Simulation summary

gaseous Y(vinyl)3, name: trivinylyttrium; ωB97M-V//ωB97X-D3(BJ); C 2p component of the MO emptied upon vertical ionization 67 %; H 1s component of the MO emptied upon vertical ionization 10 %; C 2s component of the MO emptied upon vertical ionization 9 %; Y 4d component of the MO emptied upon vertical ionization 9 %; root-mean-square (RMS) radius of the orbital from which the electron is removed in vertical ionization 2.2 Å